Calculated properties

According to rev-vdW-DF2//r2SCAN+rVV10, the etch step (*O)2SiF2 + Cl(g) → (*O)SiClF2 + *O• (Cl• breaking the Si-O back bond, from the Si side; once the site has reacted with 1 HF) on amorphous SiO2 with 4.1 F per nm² (at a site where one Si atom starts bonded to F at 1.56, F at 1.57, O at 1.60, O at 1.60 Å, 1.45 nm² cell) (remark: r2SCAN+rVV10 missed its lab check on barriers; one patch of a glass that a learned potential made; one site of one small amorphous model; semilocal DFT tends to lower or remove radicals' barriers; the surface is metastable, as it has a lower form) has a reaction barrier with respect to the adsorbed reactant of 1.20 eV and a highest overall barrier between any state and a later state on the energy profile of 1.23 eV.
According to rev-vdW-DF2 on r2SCAN+rVV10 geometries, the reaction Nb-O + NH3 → Nb-NH2 + H-O of one molecule with one Nb-O bond in Nb2O5 (amorphous) (a single typical 2.01 Å bond between the attacked Nb (bound to 5 O) and the leaving O (bound to 3 Nb, angles to the bond 105° and 124°)) (remark: barely checked against measurements; a learned potential made the glass; other bonds change too; probably about 0.2 eV too low, to judge by coupled cluster on molecules; the search is unsure in glasses with a metal; includes the molecule's move from another atom, where it may react more easily) has a reaction barrier measured from the molecule's most stable state beside the bond of 1.77 eV.
At the HSE06-D3(BJ)//r2SCAN+rVV10 with a ωB97M-V cluster correction level, the reaction BCl3(g) → BCl2* + Cl* (dissociative adsorption) at the two atoms of one dimer (bare Ge and bare Ge) on otherwise chlorine-terminated Ge(001) 2x1 surface (lateral cell area of 2.56 nm²) (remark: r2SCAN+rVV10 missed its lab check on barriers; a barrierless path may exist) shows an activation energy with respect to the adsorbed reactant of 0.25 eV, a TS energy vs. separated reactants of -0.39 eV, an activation energy of the reverse reaction of 0.86 eV and an energetic span δE, max(Ej − Ei) with state j after state i of 0.25 eV.
According to RPBE//r2SCAN+rVV10, the etch step HF(g) → F (on 3 Ni) + H (on 3 Ni) (HF breaking its H-F bond) on bare Ni(111) surface (A = 0.83 nm² per surface cell) (remark: not checked against measurements) has a reaction barrier with respect to the adsorbed reactant of 0.63 eV, an ETS relative to the separated reactants of 0.76 eV, an activation energy of the reverse reaction of 0.91 eV and a highest overall barrier between any state and a later state on the energy profile of 0.76 eV.
At the HSE06-D3(BJ)//r2SCAN+rVV10 with a ωB97M-V cluster correction level, the etch step (*Si)2(*SiH)Si(NH2) + HCl(g) → (*Si)2SiCl(NH2) + *SiH2 (HCl breaking the Si-Si dimer bond) on H-Si(100) surface (2×1, 1 H on each dimer atom) (1.18 nm² slab model) (remark: r2SCAN+rVV10 missed its lab check on barriers; a higher saddle may lie on the way; a proton is already shared or passed in the adsorbed state) shows a reaction barrier measured from the adsorbed initial state of 1.58 eV.
At the rev-vdW-DF2//r2SCAN+rVV10 level, the reaction C3H8(g) → CH(CH3)2* + H* (dissociative adsorption; CH(CH3)2 goes to the Al atom and H to the N atom) at two top atoms that face each other across a trough (bare Al and bare N) on bare AlN(10-10) (lateral cell size 1.23 nm²) (remark: r2SCAN+rVV10 missed its lab check on barriers) shows a ΔE‡ relative to the adsorbed reactants of 0.54 eV, an energy of the transition state with respect to the infinitely separated reactants of 0.01 eV, an activation barrier for the reverse reaction of 1.01 eV and an overall barrier height, max(Ej − Ei) over all states i and later states j of 0.54 eV.
According to HSE06-D3(BJ)//r2SCAN+rVV10, the reaction O-InMe2* + H2O2 → O-InMe(OMe)* + H2O (oxidant's insertion; following O-H* + InMe3 → O-InMe2* + CH4; the grafted In is bonded to one O and one OH of the surface) on hydroxylated bixbyite In2O3(111), OH_br density = 3.4 nm⁻² (br = bridging) (lateral cell area of 1.78 nm²) (remark: not checked against measurements; a higher saddle may lie on the way; a lower path may exist; other bonds change too; the barrier may be largely the molecule's release from another site) has an activation energy with respect to the adsorbed reactant of 1.84 eV, a TS energy vs. separated reactants of 0.45 eV and a reverse barrier height with respect to an intermediate of 4.17 eV.
According to rev-vdW-DF2//r2SCAN+rVV10, the reaction O-Al(OMe)2* + H2O → O-Al(OH)(OMe)* + MeOH (co-reactant's ligand exchange; following O-H* + Al(OMe)3 → O-Al(OMe)2* + MeOH; the grafted Al is bonded to one O and two OH of the surface) on hydroxylated α-Al2O3(0001) surface bearing 15.3 bridging OH per nm² (lateral cell size 1.37 nm²) (remark: r2SCAN+rVV10 missed its lab check on barriers) has a ΔE‡ relative to the adsorbed reactants of 0.37 eV, an energy of the transition state with respect to the infinitely separated reactants of -0.31 eV, an activation barrier for the reverse reaction, starting from the adsorbed products of 0.06 eV and an effective barrier with desorption included (largest climb from any state to a later one along the reaction path) of 0.75 eV.
According to rev-vdW-DF2 on r2SCAN+rVV10 geometries, the reaction La-O + NH3 → La-NH2 + H-O of one molecule with one La-O bond in La2O3 (amorphous) (one scissile bond of 2.55 Å picked for a low-energy TS, attacked La centre bearing 6 O, departing O bearing 4 La at 89°, 94° and 122° to the scissile bond) (remark: barely checked against measurements; a learned potential made the glass; other bonds change too; probably about 0.2 eV too low, to judge by coupled cluster on molecules; the search is unsure in glasses with a metal; next to no barrier is left with zero-point energy; the attacked bond doesn't fully break) has a reaction barrier measured from the molecule's most stable state beside the bond of 0.10 eV.
At the HSE06-D3(BJ)//r2SCAN+rVV10 level, the reaction N-H* + Ta(OEt)5 → N-Ta(OEt)4* + EtOH (first ligand exchange) on β-Si3N4(0001) with 6.0 NH2 and 6.0 NH per nm² (1.50 nm² cell) (remark: r2SCAN+rVV10 missed its lab check on barriers) shows a ΔE‡ relative to the adsorbed reactants of 0.84 eV, an energy of the transition state with respect to the infinitely separated reactants of -0.65 eV, an activation barrier for the reverse reaction, starting from the adsorbed products of 0.20 eV and an effective barrier with desorption included (largest climb from any state to a later one along the reaction path) of 1.05 eV.
At the rev-vdW-DF2//r2SCAN+rVV10 level, the ligand transfer F* + HBr → Br* + HF, which hands Br to a top Hf atom (originally bonded to 6 F) on a-HfF4 (A = 1.39 nm² per surface cell) (remark: r2SCAN+rVV10 missed its lab check on barriers; one site of one small amorphous model) shows a reaction barrier with respect to the adsorbed reactant of 0.38 eV, an ETS relative to the separated reactants of 0.01 eV, a reverse activation barrier relative to the adsorbed products of 0.17 eV and an overall activation energy with desorption included, taken as the largest climb from any state to a later one of 0.60 eV.